Calculated properties

- ordered Hf1.5Zr1.5Al3C5 [P3m1]: PET-OMAD-S (machine-learned potential) mean atomic volume 11.9 Å³/atom
- ordered In0.75Ga0.25As [R3m]: PBEsol (remark: without LO-TO splitting) highest-frequency Γ mode without LO–TO splitting 246 cm⁻¹
- OsTiTe [F-43m]: PBE Poisson's ratio from the Hill-averaged bulk and shear moduli 0.332, polycrystalline longitudinal sound velocity 4.820 km/s, v_t (polycrystal) 2.418 km/s, θ_D from elastic constants 299.6 K
- Sn3SSe5, sheet: revPBE (remark: doubtful) ionization potential (IP) 5.83 eV